Computed values

compound  space group  case  functional  remark  result
monoclinic ordered Hf0.5Zr0.5O2  Pc, monoclinic  biaxially strained by -1.5% in the (001) plane, cell otherwise fixed  PET-OMAD-S+D3(BJ) (machine-learned potential)  -  energy difference ΔE with respect to the unstrained lattice 8.819 meV atom⁻¹; ⟨σ∥⟩ (tension positive) -9.001 GPa
Cs6CdZnBr10  I-42m  +1% biaxial strain in the (001) plane  DFT-PBE  -  energy difference ΔE with respect to the unstrained lattice 0.176 meV atom⁻¹; ⟨σ∥⟩ (tension positive) 0.101 GPa
rhombohedral ordered Cd0.4Zn0.6S  R3m, rhombohedral  biaxially strained by +3.6% in the (0001) plane, cell otherwise fixed  PET-OMAD-S (machine-learned potential)  -  energy difference ΔE with respect to the unstrained lattice 24.10 meV atom⁻¹; ⟨σ∥⟩ (tension positive) 4.676 GPa
19H-SiC  P3m1  +1.5% uniaxial strain along [0001]  Tersoff (force field)  -  energy difference ΔE with respect to the unstrained lattice 3.863 meV atom⁻¹; σ (uniaxial, tension positive) 8.111 GPa
tetragonal ordered In0.2Ga0.4Al0.4As  I-4m2, tetragonal  +1% isotropic strain within the (001) plane  SevenNet-l3i5 (machine-learned potential)  -  energy difference ΔE with respect to the unstrained lattice 1.309 meV atom⁻¹; ⟨σ∥⟩ (tension positive) 0.843 GPa
orthorhombic PbHg2ZnTe4  Pmm2, orthorhombic  biaxially strained by +1% in the (001) plane, cell otherwise fixed  DFT-PBEsol  -  energy difference ΔE with respect to the unstrained lattice 1.579 meV atom⁻¹; ⟨σ∥⟩ (tension positive) 0.774 GPa
trigonal ordered In0.25Ga0.75Sb  P3m1, trigonal  biaxially strained by +3% in the (0001) plane, cell otherwise fixed  DFT-PBEsol  -  energy difference ΔE with respect to the unstrained lattice 18.26 meV atom⁻¹; ⟨σ∥⟩ (tension positive) 3.037 GPa
cubic Hf4Co7Ge6  Im-3m, cubic  +2.4% isotropic strain within the (110) plane  DFT-PBEsol  -  energy difference ΔE with respect to the unstrained lattice 18.34 meV atom⁻¹; ⟨σ∥⟩ (tension positive) 8.577 GPa
tetragonal TaW6  I4/mmm, tetragonal  -0.75% isotropic strain within the (001) plane  EAM (force field)  -  energy difference ΔE with respect to the unstrained lattice 2.837 meV atom⁻¹; ⟨σ∥⟩ (tension positive) -3.775 GPa
orthorhombic GaAl2N3  Immm, orthorhombic  biaxially strained by +2% in the (001) plane, cell otherwise fixed  DFT-PBE  -  energy difference ΔE with respect to the unstrained lattice 13.04 meV atom⁻¹; ⟨σ∥⟩ (tension positive) 11.43 GPa
24R-ZnS  -  -1.5% isotropic strain within the (11-20) plane  Stillinger-Weber (force field)  -  energy difference ΔE with respect to the unstrained lattice 2.934 meV atom⁻¹; ⟨σ∥⟩ (tension positive) -1.693 GPa
YAlO3  Imma  -1.5% uniaxial strain along [100]  PET-OMAD-S (machine-learned potential)  -  energy difference ΔE with respect to the unstrained lattice 2.383 meV atom⁻¹; σ (uniaxial, tension positive) -5.101 GPa
trigonal Sn3S5Se  P3m1, trigonal  uniaxial ε_[0001] = +3%, ε⊥ = 0  SevenNet-l3i5+D3(BJ) (machine-learned potential)  -  energy difference ΔE with respect to the unstrained lattice 1.509 meV atom⁻¹; σ (uniaxial, tension positive) 0.624 GPa
high-temperature clinoenstatite (MgSiO3)  C2/c  +2% uniaxial strain along [001]  DFT-PBE  -  energy difference ΔE with respect to the unstrained lattice 2.330 meV atom⁻¹; σ (uniaxial, tension positive) 3.508 GPa
tetragonal NiPtAg2Cu4  P4/mmm, tetragonal  biaxially strained by +2.4% in the (001) plane, cell otherwise fixed  EAM (force field)  -  energy difference ΔE with respect to the unstrained lattice 10.66 meV atom⁻¹; ⟨σ∥⟩ (tension positive) 5.040 GPa
trigonal ZnIn6GeN8  P3m1, trigonal  under +2.25% shear between [1-100] and [0001]  DFT-PBE  -  energy difference ΔE with respect to the unstrained lattice 1.215 meV atom⁻¹; shear component of the stress tensor 1.155 GPa
ZrSiC2  Cm  -3% uniaxial strain along [001], other dimensions held  PET-MAD-S 1.6 (machine-learned potential)  -  energy difference ΔE with respect to the unstrained lattice 13.20 meV atom⁻¹; σ (uniaxial, tension positive) -11.56 GPa
cubic Na3SbSe4  -  biaxially strained by +2% in the (001) plane, cell otherwise fixed  MACE-MPA-0 (machine-learned potential)  -  energy difference ΔE with respect to the unstrained lattice 3.257 meV atom⁻¹; ⟨σ∥⟩ (tension positive) 0.902 GPa
rhombohedral RhCo  R-3m, rhombohedral  uniaxial ε_[11-20] = +2%, ε⊥ = 0  CHGNet 0.3.0 (machine-learned potential)  -  energy difference ΔE with respect to the unstrained lattice 4.711 meV atom⁻¹; σ (uniaxial, tension positive) 5.493 GPa
monoclinic BiSb3SeTe5  Cm, monoclinic  -1% isotropic strain within the (001) plane  rev-vdW-DF2  doubtful: it relaxed to a cell whose proportions differ from the given one's by over 8%  energy difference ΔE with respect to the unstrained lattice 1.419 meV atom⁻¹; ⟨σ∥⟩ (tension positive) -0.703 GPa
CoSb2Te4  -  sheet, -0.75% biaxial strain in its plane  MACE-MPA-0 (machine-learned potential)  -  energy difference ΔE with respect to the unstrained lattice 0.627 meV atom⁻¹; average in-plane stress (tensile positive) -0.659 N/m
orthorhombic ReAl6  Cmcm, orthorhombic  uniaxial ε_[100] = +2.4%, ε⊥ = 0  PET-OMAD-S (machine-learned potential)  -  energy difference ΔE with respect to the unstrained lattice 5.665 meV atom⁻¹; σ (uniaxial, tension positive) 4.561 GPa
orthorhombic FeGeSi  Fmmm, orthorhombic  biaxially strained by +3% in the (001) plane, cell otherwise fixed  MACE-MPA-0 (machine-learned potential)  -  energy difference ΔE with respect to the unstrained lattice 21.18 meV atom⁻¹; ⟨σ∥⟩ (tension positive) 8.026 GPa
Pb3ZrTi2O9  Pmm2  -1% biaxial strain in the (100) plane  PET-MAD-S 1.6 (machine-learned potential)  -  energy difference ΔE with respect to the unstrained lattice 1.535 meV atom⁻¹; ⟨σ∥⟩ (tension positive) -1.866 GPa